Task: estimate the rev-vdW-DF2 result for monoclinic Si$_3$C$_5$ (Cm).
Answer: m$_e$* 0.30 mₑ

Task: estimate the r²SCAN+D3(BJ) result for a sheet of Bi2Te3.
Answer: m$_e$* 0.11 mₑ

Task: estimate the r²SCAN result for Ga2Al3P5 (I-4m2) (at 6 GPa) (remark: doubtful).
Answer: m$_e$* 0.34 mₑ

Task: estimate the AM05 result for ZnSiCl6 (P3).
Answer: m$_e$* 1.41 mₑ

Q: What does PBE+D3(BJ) give for trigonal ordered In$_{0.25}$Ga$_{0.75}$S (P3m1) (using the InGa$_3$Se$_4$ cell parameters)?
A: The m$_e$* is 0.17 mₑ.

Q: What does GGA-PBE give for Li2Co3NbO8 (R-3m) (-3% uniaxial strain along [1-100], other dimensions held)?
A: The m$_e$* is 1.21 mₑ.

Task: estimate the r²SCAN result for trigonal Ca$_6$P$_3$Br$_2$Cl (P31m).
Answer: m$_e$* 0.78 mₑ

Q: What does GGA-PBEsol give for monoclinic SiPSe$_3$ (P2$_1$/c) (remark: doubtful)?
A: The m$_e$* is 0.96 mₑ.

Q: What does GGA-PBE give for Sn3N4 (I-43d) (remark: doubtful: the gap is so narrow that the bands may be inverted)?
A: The m$_e$* is 0.13 mₑ.

Q: What does GGA-PBE give for Ba2SnTiO6 (P4/mmm) (-1% biaxial strain in the (001) plane)?
A: The m$_e$* is 0.29 mₑ.

Q: What does r²SCAN give for tetragonal K$_2$Zn$_6$O$_7$ (P4$_2$/mnm) (-0.75% equibiaxial strain in (100))?
A: The m$_e$* is 0.27 mₑ.

Q: What does GGA-PBE give for rhombohedral ScGa$_2$AlO$_6$ (R3)?
A: The m$_e$* is 0.36 mₑ.